{"compound": "Cs2FNbO3", "space_group": "Cmc21", "method": "r2SCAN+rVV10", "magnetic moment [μ_B/atom]": 0.00}
{"compound": "Bi2MgSr", "space_group": "I4/mmm", "method": "r²SCAN", "cell volume per atom [Å^3/atom]": 32.2}
{"compound": "GeKLiS2", "space_group": "P21/m", "method": "r²SCAN", "magnetic moment [μ_B/atom]": 0.00}
{"compound": "N2Sr2Zn", "space_group": "I4/mmm", "method": "r²SCAN", "magnetic moment [μ_B/atom]": 0.00}
{"compound": "SrBeF4", "space_group": "Pnma", "method": "r²SCAN", "magnetic moment [μ_B/atom]": 0.00}
{"compound": "AlInPt2", "space_group": "I4/mcm", "method": "GGA-PBE", "density ρ [g cm⁻³]": 13.00, "energy relative to competing phases [meV/atom]": 174, "E_coh per atom [eV per atom]": 4.80, "D(EF) [per eV per atom]": 0.32}
{"compound": "Li4Ni3Ti2O9", "space_group": "C2/m", "method": "r2SCAN+U", "remark": "the magnetic order is undecided", "magnetic moment [μ_B/atom]": 0.33}
{"compound": "AuK2NbO4", "space_group": "Amm2", "method": "r2SCAN+rVV10", "remark": "without LO-TO splitting", "maximum zone-center phonon frequency (no LO-TO splitting) [cm-1]": 831}
{"compound": "LaLi3", "space_group": "Cmcm", "method": "r²SCAN", "density ρ [g cm⁻³]": 2.61, "E_coh per atom [eV per atom]": 2.05}
{"compound": "AlMg2Ru2", "space_group": "I4/mmm", "method": "r²SCAN", "remark": "the magnetic order is undecided", "highest magnetic moment on any atom [Bohr magnetons]": 0.65, "μ0M [T]": 0.00, "unsigned degree of spin polarisation at EF [%]": 0.0, "magnetic energy difference ΔE = E_other − EFM (lowest-energy other order) [meV per magnetic atom]": -2}
{"compound": "BaBr3Li", "space_group": "Ama2", "method": "r2SCAN+rVV10", "energy relative to competing phases [meV/atom]": 21}
{"compound": "BiLiMg4Sb2", "space_group": "R-3m", "method": "r²SCAN", "magnetic moment [μ_B/atom]": 0.00}
{"compound": "Na3PdSr", "space_group": "Cmcm", "method": "r2SCAN+rVV10", "density ρ [g cm⁻³]": 2.61, "E_coh per atom [eV per atom]": 2.16, "D(EF) [per eV per atom]": 0.42}
{"compound": "Cu4Li2Na2S5", "space_group": "I-4m2", "method": "r2SCAN+rVV10", "density ρ [g cm⁻³]": 3.68, "energy relative to competing phases [meV/atom]": 73, "E_coh per atom [eV per atom]": 3.65, "D(EF) [per eV per atom]": 0.45}
{"compound": "ClF2Li", "space_group": "I-42d", "method": "r2SCAN+rVV10", "density ρ [g cm⁻³]": 2.26, "energy relative to competing phases [meV/atom]": 97, "E_coh per atom [eV per atom]": 2.96}
{"compound": "AgCdLuSe3", "space_group": "P3m1", "method": "GGA-PBEsol", "cell volume per atom [Å^3/atom]": 22.6}
{"compound": "NaPtSi", "space_group": "Pnma", "method": "r2SCAN+rVV10", "solar absorptivity of a planar surface [%]": 39, "−Re(ε)/Im(ε) at a wavelength of 633 nm": 0.30, "optical reflectance for 633 nm light [%]": 57, "luminous transmittance in daylight (10 nm film) [%]": 28, "reflectance difference between polarizations at 633 nm [points]": 4}
{"compound": "Ga2Sb2Te5", "space_group": "R3m", "method": "r2SCAN+rVV10", "density ρ [g cm⁻³]": 5.88, "energy relative to competing phases [meV/atom]": 16, "E_coh per atom [eV per atom]": 2.93}
{"compound": "IrScSi2", "space_group": "Pnma", "method": "linear response in PBEsol", "electron-phonon mass enhancement parameter λ": 0.18}
{"compound": "CrIn3O6", "space_group": "R3", "method": "r2SCAN+U", "conduction-band density of states effective mass [m₀]": 0.18, "minimum CB to CB+1 separation ΔE_min around the CBM [eV]": 1.36, "smallest principal value of the conduction-band effective mass tensor [m₀]": 0.27, "electron effective mass in the heaviest direction [m₀]": 0.29, "energy of the next band above the CBM at the same k-point, relative to the CBM [eV]": 1.47, "DOS effective mass md* for holes [m₀]": 3.92}
{"compound": "CsLuO2", "space_group": "I-42d", "method": "r²SCAN", "enthalpy of formation [eV per atom]": -2.85}
{"compound": "UHfZr2N4", "space_group": "R3m", "method": "r²SCAN", "remark": "the magnetic order is undecided", "highest magnetic moment on any atom [Bohr magnetons]": 1.58, "μ0M [T]": 0.24, "unsigned degree of spin polarisation at EF [%]": 16, "magnetic energy difference ΔE = E_other − EFM (lowest-energy other order) [meV per magnetic atom]": 1}
{"compound": "YAlSi", "space_group": "P-6m2", "method": "r²SCAN", "density ρ [g cm⁻³]": 3.97, "energy relative to competing phases [meV/atom]": 10, "E_coh per atom [eV per atom]": 4.79, "D(EF) [per eV per atom]": 0.13}
{"compound": "BaCdO2", "space_group": "Pnma", "method": "HSE", "computed direct gap Eg^dir [eV]": 2.37}
{"compound": "KNb3S6", "space_group": "P-3m1", "method": "r²SCAN", "cell volume per atom [Å^3/atom]": 24.2}
{"compound": "La4Si3", "space_group": "P-1", "method": "r²SCAN", "density ρ [g cm⁻³]": 5.59, "energy relative to competing phases [meV/atom]": 68, "E_coh per atom [eV per atom]": 4.94, "D(EF) [per eV per atom]": 0.49}
{"compound": "Mo2S2Se4W", "space_group": "P3m1", "method": "r2SCAN+D4", "enthalpy of formation [eV per atom]": -0.80}
{"compound": "Tl2Cu2ZrS4", "space_group": "C2/m", "method": "r²SCAN", "density ρ [g cm⁻³]": 6.56, "energy relative to competing phases [meV/atom]": 3, "E_coh per atom [eV per atom]": 4.18}
{"compound": "LuSbSc", "space_group": "P4/nmm", "method": "r2SCAN+rVV10", "density ρ [g cm⁻³]": 7.80, "energy relative to competing phases [meV/atom]": -46, "E_coh per atom [eV per atom]": 4.79, "D(EF) [per eV per atom]": 0.54}
{"compound": "Ag2HgI4", "space_group": "I-4", "method": "at 0 K, r2SCAN+rVV10", "largest component of the clamped Pockels tensor [pm/V]": 14.41, "max. n³r^S [pm/V]": 172.8, "n³r^S/ε in the optimum orientation (ε ∥ applied field) [pm/V]": 19.43}
{"compound": "MgHCl", "space_group": "P4/nmm", "method": "time-dependent LDA", "TDDFT principal electron energy-loss peak position [eV]": 18.8}
{"compound": "AlMnSi", "space_group": "Fdd2", "method": "r2SCAN+rVV10", "hole effective mass in the heaviest direction [m₀]": 2.09, "vertical energy spacing from the valence band edge to the next band below [eV]": 0.47, "minimum CB to CB+1 separation ΔE_min around the CBM [eV]": 0.68, "minimum energy spacing between the highest and second-highest valence bands near the band edge [eV]": 0.05, "average effective mass of the heavier carrier [m₀]": 1.39, "contrast in directionality between electrons and holes": 4.6}